DFT results

We ran r²SCAN + T-matrix and Boltzmann transport on boron replacing indium in ZB indium(III) phosphide (neutral, 1e20 defects/cm³, 300 K, relaxation-time approximation) (remark: this method missed its lab check) and found that its phonon frequency (below which 50% of the heat is carried) is 1.2 THz and its phonon mean free path (below which 50% of the heat is carried) is 480 nm.